Calculated properties

Within r²SCAN, NiSi0.5Ge0.5(10-1) contact on Si0.5Ge0.5(111) with Se at the Ge or Si site of the interface (1.88×10¹⁴ atoms/cm²) (remark: an idealized interface; this method failed its lab check) is found to have a ΔE_seg (Si0.5Ge0.5 bulk → interface) of -2.55 eV, a ΔE_seg (NiSi0.5Ge0.5 bulk → interface) of -1.69 eV, a partitioning energy (bulk NiSi0.5Ge0.5 minus bulk Si0.5Ge0.5) of -0.86 eV and a change in the conduction-band Schottky barrier with dopant segregation (doped − undoped) of -0.10 eV. Within r²SCAN, NiSi2(111)/Si(111) interface (type A) with interstitial H (0.49×10¹⁴ atoms/cm²) (remark: another sort of site lies lower; an idealized interface; this method failed its lab check) is found to have an impurity energy at the interface relative to the Si interior of -1.34 eV, a ΔE_seg (NiSi2 bulk → interface) of -1.47 eV and a change in the conduction-band Schottky barrier with dopant segregation (doped − undoped) of -0.02 eV. Pt in place of Au at the interface of Au(001) on InP(001) (1.43×10¹⁴ per cm²) was studied in r²SCAN (remark: an idealized interface; this method failed its lab check on Si and Ge), where its impurity energy at the interface relative to the Au interior equals -0.19 eV and its change in the conduction-band Schottky barrier with dopant segregation (doped − undoped) equals 0.05 eV. Within HSE06, C in place of Si at the interface of ZrSi2(010) on Si(001) (1.69×10¹⁴ per cm²) (remark: another sort of site lies lower; the contact is strongly strained; a lone dopant may differ; an idealized interface; the same calculation in r2SCAN failed its lab check) is found to have an impurity energy at the interface relative to the Si interior of -0.14 eV, a ΔE_seg (ZrSi2 bulk → interface) of -1.51 eV and a ΔE for impurity transfer (bulk Si → bulk ZrSi2) of 1.37 eV.